Calculated properties

With LDA, we obtain for a parallel bilayer of BN midway between Ab Bc and Ab Ca stacking (strain: +1% biaxial, stacking order: bottom → top, anions: uppercase) (remark: not checked against measurements) an energy relative to Ab Bc stacking of 4.88 meV per unit cell and a van der Waals gap (distance between facing atomic planes) of 3.272 Å.